Simulation summary

crystal & symmetry & system & theory & remark & result \\
\hline
clean (111) surface of rhodium & - & O atom (bonded to 2 O, and to Rh of the surface) of intact adsorbed O3, at a coverage of 1.01/nm² & RPBE ΔSCF on r²SCAN+rVV10 geometries & at best metastable, as a reacted form is lower & O 1s binding energy (referenced to the Fermi level, calibrated to one measured line) 532.99 eV \\
the reaction Ni(CO)* → Ni* + CO* on Si-terminated NiSi2(111) & - & - & r²SCAN+rVV10//rev-vdW-DF2 & this method puts whole depositions too far uphill & reaction energy for separately adsorbed reactants and products 1.35 eV \\
clean (100)-oriented TiN surface & - & surface Ti atom (bonded to 5 N, and to N of the adsorbate; 0.1 Å above the adsorbate-free surface's top heavy atom) beside the adsorbed product of the step HfCp(NMe2)3 → Hf(C5H5)(NMe2)2* + NMe2*, at a coverage of 0.86/nm² & r²SCAN ΔSCF on r²SCAN+rVV10 geometries & its lab check passed, but had no case like this; the program warned about the relaxation's electronic state; the product may have lower forms & Ti 2p3/2 core-level shift with respect to the substrate line 0.50 eV; initial-state term of ΔE$_B$(Ti 2p3/2) relative to the substrate line 0.49 eV; screening component of the substrate-referenced titanium 2p3/2 binding-energy shift 0.01 eV \\
SiH$_3$SiHSiH$_3$(a) → SiH$_3$SiH(a) + SiH$_3$(a) at the Si-terminated WSi$_2$(112) surface, tetragonal polymorph & - & - & harmonic transition-state theory on RPBE//rev-vdW-DF2 & no saddle, as the path falls straight to the products & log10 k$_{fwd}$ (s⁻¹) at 200 °C 6.0; log10 k$_{fwd}$ (s⁻¹) at 300 °C 7.0; log10 k$_{fwd}$ (s⁻¹) at 400 °C 7.8; base-10 logarithm of the per-site reverse rate constant in s⁻¹ at 300 °C and unit coverages 3.0 \\
InGaZnO$_4$ & No. 10 & Al–vacancy defect pair (Al$_{\mathrm{Zn}}$–V$_{\mathrm{O}}$), cation-ordered structure, O site coordinated by 2 Ga + 2 Zn, average distance 2.03 Å, total magnetic moment 1 μB for q = +2 and 0 μB for q = +1, metastable configuration for q = +2 & DFT (r2SCAN) & one charge is never the lowest (negative U); the pair isn't bound at some charges & total mass-weighted distortion ΔQ (+2/+1) 4.86 amu^½ Å; maximum atomic displacement between charge states +2 and +1 0.27 Å \\
gas-phase reaction e + SeO$_2$Br$_2$ → SeOBr$_2$ + O⁺ + 2e & - & - & CCSD(T)//ωB97X-D3(BJ) & not checked against measurements & E$_{th}$ (thermochemical, 0 K) 15.83 eV \\
amorphous Al2O3 & - & reaction Al-O + NH3 → Al-NH2 + H-O of one molecule with one Al-O bond, at one 1.77 Å bond picked as typical, with the attacked Al bonded to 4 O, and the leaving O to 3 Al at angles of 115° and 118° to the bond & r²SCAN+rVV10 & a learned potential made the glass; the attacked bond doesn't fully break; a higher saddle may lie on the way & theoretical HOMO–LUMO gap of the transition-state cell at Γ 3.73 eV \\
gas-phase reaction e + WO$_2$S → WOS + O⁺ + 2e & - & - & r²SCAN-D4//ωB97X-D3(BJ) & not checked against measurements; a ground state's spin is unsure & E$_{th}$ (thermochemical, 0 K) 20.25 eV \\
adsorbate-free Ir(111) & - & reaction N2H4 → NHNH2* + H* (dissociative adsorption), periodic surface cell, 1.02 nm² & r²SCAN+rVV10 & - & ZPE contribution to the surface reaction barrier E$_a$, referenced to the adsorbed reactant -0.21 eV; ZPE correction to the apparent activation barrier, measured from the separated reactants -0.11 eV; zero-point energy correction to the adsorption energy before reaction 0.10 eV; zero-point energy correction to the reaction energy from the separated reactants to the product -0.05 eV \\
Nb & Im-3m & free-standing 1.24 nm diameter [111] nanowire, 19 atoms per repeat & DFT (r2SCAN) & not checked against measurements; magnetic here, unlike the bulk, perhaps spuriously & formation energy per atom relative to the parent bulk crystal at 0 K 0.847 eV/atom; excess energy per unit nominal surface area at 0 K 2.30 J m-2 \\
gas-phase dissociation tBuCOOH⁺ → (CH3)2CC(O)OH + CH3⁺ & - & parent molecule: pivalic acid & ωB97M-V//ωB97X-D3(BJ) & not checked against measurements & energy of dissociation at 0 K 3.20 eV \\
bare ruthenium(0001) & - & reaction [C2H3O2]* + Ta(NMe2)5 → NMe2* + [C2H3O2]Ta(NMe2)4* (Ta(NMe2)5 = pentakis(dimethylamido)tantalum) at a full inhibitor layer of acetic acid (bound by AcOH → C2H3O2* + ½ H2; 7.6 per nm²), less one molecule per cell,, in-plane cell area 1.57 nm², pressure of the gas 10 Pa & transition-state theory on optB88-vdW//r²SCAN+rVV10 & not checked against measurements; from a constrained structure, not a true saddle; the final products' energy is unknown; with estimated vibrations & base-10 logarithm of the per-site net rate in s⁻¹ at 150 °C, assuming no competing reactions -40.5; base-10 logarithm of the per-site net rate in s⁻¹ at 250 °C, assuming no competing reactions -34.1; base-10 logarithm of the per-site net rate in s⁻¹ at 350 °C, assuming no competing reactions -29.7 \\
gas-phase oxidative addition Ru(tmm)(CO)2 + SiH2Cl2 → Ru(SiH2Cl)(tmm)Cl(CO)2 & - & tmm: trimethylenemethane & ωB97X-D3(BJ) & - & q$_{Hirshfeld}$(Ru) in the product 0.32 e \\
the reaction CH3CHCHC(CH3)O* → CH3CCHC(CH3)O* + H* on Si-terminated CoSi2(111) & - & - & rev-vdW-DF2 & not checked against measurements & reaction energy for separately adsorbed reactants and products 0.26 eV \\
reaction MoH2(EtCp)2(g) + 14 O2(g) → Mo(s) + 14 CO2(g) + 10 H2(g) & - & - & ωB97M(2) with measured sublimation enthalpies & the same calculation in ωB97M-V missed its lab check & reaction enthalpy at 298 K -57.28 eV \\
polar orthorhombic (Pca21) Hf$_{0.5}$Zr$_{0.5}$O$_2$ with Ba on 3.12% of the cation sites and compensating vacancies on 1.56% of the O sites & - & (111)-oriented film, ε = +2% (biaxial), one Zr$_{16}$Hf$_{15}$BaO$_{63}$ special quasirandom structure, monodomain, x1 along the long cell axis, x3 along P referenced to fluorite & r²SCAN+rVV10 & not checked against measurements & piezoelectric tensor element e33 -1.46 C m⁻²; piezoelectric tensor element e31 -2.42 C m⁻²; piezoelectric tensor element e32 -1.94 C m⁻²; piezoelectric tensor element e15 -0.45 C m⁻²; piezoelectric tensor element e24 0.57 C m⁻² \\
antipolar orthorhombic (Pbca) ZrO2 with Ni on 9.38% of the cation sites and compensating vacancies on 4.69% of the O sites & - & stress-free, one quasi-random Zr29Ni3O61 cell & DFT (PBEsol) & not checked against measurements & energy relative to the polar o-phase (Pca2_1) -11.4 meV per formula unit \\
unsupported 5-cation-layer ZrO$_2$ ($\bar{1}$11) slab cleaved from the monoclinic P21/c phase & - & adsorbate density 4 H$_2$O/44 Å² on each face & r²SCAN+rVV10 & not checked against measurements & mean metal–ligand bond distance ⟨d⟩ in metal layer 1 numbered from the surface and averaged over the two faces 2.150 Å; mean metal–ligand bond distance ⟨d⟩ in metal layer 2 numbered from the surface and averaged over the two faces 2.142 Å; mean metal–ligand bond distance ⟨d⟩ in metal layer 3 numbered from the surface and averaged over the two faces 2.142 Å \\
unsupported 8-cation-layer HfO$_2$ ($\bar{1}$01) slab cleaved from the monoclinic P21/c phase & - & adsorbate density 5 H$_2$O/35 Å² on each face & r²SCAN+rVV10 & not checked against measurements; some molecules are loosely bound and turn easily; sensitive to the arrangement of H & cation layer 1–2 spacing (numbering from the higher-E$_{vac}$ side) 1.889 Å; cation layer 2–3 spacing (numbering from the higher-E$_{vac}$ side) 1.993 Å; cation layer 3–4 spacing (numbering from the higher-E$_{vac}$ side) 1.971 Å; cation layer 4–5 spacing (numbering from the higher-E$_{vac}$ side) 1.962 Å; cation layer 5–6 spacing (numbering from the higher-E$_{vac}$ side) 1.972 Å; cation layer 6–7 spacing (numbering from the higher-E$_{vac}$ side) 2.017 Å \\
[SiO(C$_2$H$_2$O$_3$)(OH)$_2$]2- in aqueous media & - & tetrahedral, singlet, ligand bound by 1 alcohol O; ligand, in any protonation state: glycolate & B3LYP-D4/C-PCM with no outer waters & - & highest harmonic frequency 3822 cm-1 \\
Si(100)-(2×1), with one H on each dimer atom & - & RuO4 adsorbed, 1.18 nm² cell, gas at 10 Pa & transition-state theory on optB88-vdW//r²SCAN+rVV10 & not checked against measurements; a lower, reacted state exists; an electron probably moves on adsorption & log10 of the equilibrium site occupancy (fraction of sites) by the intact molecule at 250 °C, neglecting reactions -7.9 \\
phosphosilicate glass with one P to eight Si (modelled as Si32P4O74) & - & reaction P=O + HF → P(F)-OH of one molecule with one P=O bond, at one 1.45 Å bond picked as typical, with the attacked P bonded to O at 1.45, O at 1.57, O at 1.57 and O at 1.58 Å, and the double bond's O to 1 P & r²SCAN+rVV10 & the glass is a bond-switching model & zero-point energy correction to the pre-reaction complex energy (relative to the free gas and the empty glass) 0.08 eV; zero-point energy correction to the transition-state energy relative to the free gas and the empty glass 0.04 eV; reaction-energy zero-point correction ΔZPE (free gas and pristine glass as reference) 0.13 eV \\
the gas-phase reaction Te(iBu)Cl → TeCl + iBu & - & - & a collision-limit estimate on PBE0-D3(BJ) & not checked against measurements; spin-orbit coupling is treated only roughly & log10 of an upper bound on the high-pressure rate constant in s⁻¹ at 200 °C -5.1; log10 of an upper bound on the high-pressure rate constant in s⁻¹ at 300 °C -0.9; log10 of an upper bound on the high-pressure rate constant in s⁻¹ at 400 °C 2.1 \\
4H-SiC & - & Ni dopant on a Si site (Ni$_{\mathrm{Si}}$), 4H polytype, charge 0, spin 1, on the hexagonal site of Si, about Cs symmetry, nucleus: Si with 4 C at 1.87 to 1.89 Å, 3.11 Å from the atom with the most spin, mean of 2 alike & r²SCAN on HSE06 geometries & - & ∫(ρ↑ − ρ↓) dV over the atom's Voronoi cell 0.014 electrons \\
wurtzite GaN with La on 8.33% of the cation sites & - & (0001) film at -3% biaxial strain, one quasi-random Ga44La4N48 cell & DFT (r2SCAN) & not checked against measurements & longitudinal bulk acoustic wave velocity along the c axis, open circuit 7.67 km/s \\
gaseous CF3CHFCHF & - & - & ωB97M-V//ωB97X-D3(BJ) & not checked against measurements & adiabatic ionization energy 8.92 eV \\
amorphous In-Ga-O with In:Ga = 1:5 & - & Ga atom (with a share of the trapped electrons; neighbours O at 1.84, 1.90 and 1.94 Å; nearest metal Ga at 2.55 Å; 4.61 Å from the defect) at an O vacancy holding one H (charge -1; as H on metal; the missing O was bonded to 3 Ga; nearest metals Ga at 2.1 Å, Ga at 2.2 Å, Ga at 2.3 Å, Ga at 3.1 Å and Ga at 3.7 Å) & DFT (r2SCAN) & such values missed their lab check; a learned potential made the glass; metals trap two of the electrons, and in HSE06 such forms are almost never as stable as charge +1; includes a lasting rearrangement of the glass; the sign means little, as η is near 1 & ⁷¹Ga quadrupole coupling constant (C_Q) -17.0 MHz; EFG asymmetry parameter η 0.99 \\
gas-phase dissociation AlH(iBu)⁺ → Al(iBu)⁺ + H & - & - & ωB97M-V//ωB97X-D3(BJ) & not checked against measurements & energy of dissociation at 0 K 3.08 eV \\
amorphous In-Ga-Zn-O (In:Ga:Zn = 1:2:1) & - & Ga atom (bonded to 5 O; 3.45 Å from the defect) at an O vacancy (charge 0; the missing O was bonded to 1 In and 2 Ga; nearest metals Ga at 1.4 Å, In at 1.7 Å, Ga at 2.9 Å, Zn at 3.3 Å and Ga at 3.4 Å) & LAK on r²SCAN geometries & such values missed their lab check; a learned potential made the glass & ⁷¹Ga quadrupole coupling constant (C_Q) 9.3 MHz \\
isolated system of one neutral arsenic atom and one neutral silver atom & - & most stable electronic state found & scalar-relativistic r²SCAN & - & gap from the lowest to the next electron configuration found with the atoms 1.4 Å apart 0.97 eV \\
reaction Co(cyclo[CCHCHCHCH])(Cp)* → Co(Cp)* + cyclo[CCHCHCHCH]* on Co(0001) & - & - & harmonic transition-state theory on r²SCAN+rVV10//rev-vdW-DF2 & the same calculation in rev-vdW-DF2 missed its lab check on barriers; the saddle has no imaginary mode on a rigid slab; its magnetic state may differ from rev-vdW-DF2's & base-10 logarithm of the per-site reverse rate constant in s⁻¹ at 300 °C and unit coverages 13.0 \\
Ca$_2$Pd$_3$Ge & No. 166 & - & DFT (r2SCAN) & not checked against measurements & square of the intraband plasma energy along the a axis 12.1 eV²; ħ²ω_p² (Drude, E ∥ c) 27.7 eV² \\